Calculated properties

[Sb(OH)<sub>4</sub>]⁻ + C<sub>3</sub>H<sub>4</sub>O<sub>4</sub> = [Sb(C<sub>3</sub>H<sub>2</sub>O<sub>4</sub>)(OH)<sub>2</sub>(H<sub>2</sub>O)]⁻ + H<sub>2</sub>O (aqueous), ligand, in any protonation state: malonate by LC-ωPBE-D3(BJ)/SMD//B3LYP-D4 with no outer waters (remark: not checked against measurements, and ωB97M-V/SMD's mean absolute error on binding constants is 8.1 log units) => log K<sub>eq</sub> at 25 °C 10.7
*SiCH3 → *CH3 + *Si over Ru(0001) by r2SCAN+rVV10//rev-vdW-DF2 (remark: not checked against measurements) => reaction energy with each species adsorbed separately 0.28 eV
single W adatom at a close-packed step on the Cu(100) surface by r2SCAN+rVV10 (remark: this method missed its lab check on metal adatoms; the adatom is metastable, as it's lower once it enters or rearranges the surface; functionals disagree on its spin) => E<sub>ads</sub>(step foot) relative to the gas-phase atom (negative = exothermic) -4.313 eV
monoclinic InGaZnO<sub>4</sub> [P2/m], Zn<sub>Ga</sub>–Sn<sub>In</sub> center, Ga and Zn ordered in rows, charge +1, spin 1/2, on the In site with 6 O at a mean 2.19 Å, about Cs symmetry, nucleus: Sn with 6 O at 2.07 to 2.11 Å, part of the defect, 5.81 Å from the atom with the most spin by r2SCAN on HSE06 geometries => ∫(ρ↑ − ρ↓) dV over the atom's Voronoi cell 0.000 electrons
dissociation of CFI<sub>3</sub> into CFI<sub>2</sub> and I in the gas phase by PBE0-D3(BJ)//ωB97X-D3(BJ) (remark: not checked against measurements) => D_0 1.74 eV
hfac* + NH<sub>3</sub>* → Hhfac* + NH<sub>2</sub>* on Ir(111), Hhfac: hexafluoroacetylacetone (enol), hfac: hexafluoroacetylacetonate by r2SCAN+rVV10//rev-vdW-DF2 (remark: not checked against measurements) => reaction energy with each species adsorbed separately 0.28 eV
amorphous In-Ga-Zn oxide (In:Ga:Zn = 2:3:1), O atom (bonded to 1 In, 1 Ga and 2 Zn at 1.96 to 2.21 Å), defect-free, quenched sample 2 by r2SCAN with semicore states (remark: such values missed their lab check; a learned potential made the glass) => nuclear quadrupole coupling constant C_Q of ¹⁷O -2.21 MHz
freestanding Hf<sub>0.5</sub>Zr<sub>0.5</sub>O<sub>2</sub> membrane with (111) faces and 5 cation layers, derived from the polar oIII polymorph (Pca2_1), polar axis along c, alternating Hf and Zr planes, 4 HF adsorbed per 45 Å² surface cell on each side by r2SCAN+rVV10 (remark: not checked against measurements; includes the effect of the field from its faces' net charge) => surface excess energy per unit area relative to the parent crystal and gaseous HF at 0 K, averaged over both sides -0.795 J/m², energy with respect to the bulk monoclinic (P21/c) phase and isolated HF at 0 K -186.5 meV per cation, reaction energy per HF taken up by the bare film (negative if exothermic) -1.740 eV